Simulation summary

| compound | case | theory | force pulling the WCl back (at 16.49 fs) [eV/Å] | force pulling the WCl back (at 34.4 fs) [eV/Å] | force pulling the WCl back (at 53.82 fs) [eV/Å] | force pulling the WCl back (at 74.73 fs) [eV/Å] | force pulling the WCl back (at 100.56 fs) [eV/Å] | force pulling the WCl back (at 135.76 fs) [eV/Å] |
|---|---|---|---|---|---|---|---|---|
| initially bare W(110), then modified (added Cl: 1.2 per nm²) | recoil ejection of WCl from the surface, kick along the outward normal to the group WCl as a whole with ligands that it shared with its neighbours, which has 10 W-W and 2 Cl-W bonds to the surface and whose W lies 1.91 Å below the highest atom, 0.85 nm² cell at 0 K, one trajectory after a recoil of 11.95 eV | r2SCAN molecular dynamics | 3.84 | 3.45 | 4.22 | 3.36 | 3.13 | 2.44 |